{"formula": "gold(III) sulfide (Au2S3)", "sg": "Fdd2, #43", "xc": "DFT-LDA", "remark": "doubtful: it includes the strain energy of another functional's geometry", "formation energy from the elements [eV atom⁻¹]": -0.04}
{"formula": "cadmium tin iodide (CdSnI4)", "sg": "C2/m, #12", "xc": "DFT-LDA", "formation energy from the elements [eV atom⁻¹]": -0.88}